Calculated properties

Within r²SCAN+rVV10, a 4-atom Sn cluster on bare wurtzite ZnO(10-10) (lowest heaped or upright form) is found to have a shortest Sn-Sn distance within the cluster of 2.80 Å, a shortest distance to a surface O atom of 2.17 Å, a net Bader charge on the cluster of 0.71 e, a net Hirshfeld spin moment on the cluster of 0.0 μB and an adhesion energy against the free cluster frozen in this shape (positive if bound) of 3.86 eV.